Computed values

Compound; Symmetry; System; Method; Remark; Result
monoclinic HfO2; P21/c; Na on Hf's site, net spin 3 μB at charge +2 and 2 μB at charge +1; r2SCAN; "the spin is unsure; the same atoms are lower as another defect; one charge would lose its carrier to a band; from an extrapolated curve; such values missed their lab check"; "relaxation energy (charge +2, from the geometry of charge +1) 0.63 eV; Huang Rhys factor (charge +2, from the geometry of charge +1) 20"
4H-SiC; -; S substitutional on Si, Si site with quasi-cubic stacking, spin magnetic moments of 0 μB in the 0 charge state and 1 μB in the -1 charge state, with the 0 state in a metastable atomic configuration; r2SCAN; "from an extrapolated curve; such values missed their lab check"; "relaxation energy (charge -1, from the geometry of charge 0) 0.43 eV; Huang Rhys factor (charge -1, from the geometry of charge 0) 6.1"
beta-Si3N4; -; Ir substitutional on Si, total magnetic moment 1 μB for q = -4 and 0 μB for q = -5; HISS; "an unsure charge correction; such values missed their lab check"; "relaxation energy (charge -4, from the geometry of charge -5) 0.81 eV; Huang Rhys factor (charge -4, from the geometry of charge -5) 18; effective phonon energy (charge -4, along the -4/-5 configuration coordinate) 37 meV; relaxation energy (charge -5, from the geometry of charge -4) 0.87 eV; Huang Rhys factor (charge -5, from the geometry of charge -4) 18; effective phonon energy (charge -5, along the -4/-5 configuration coordinate) 40 meV"
α-quartz SiO2; P3221; B on Si's site, net spin 1 μB at charge 0 and 0 μB at charge -1; r2SCAN; such values missed their lab check; "relaxation energy (charge 0, from the geometry of charge -1) 0.56 eV; relaxation energy (charge -1, from the geometry of charge 0) 2.43 eV"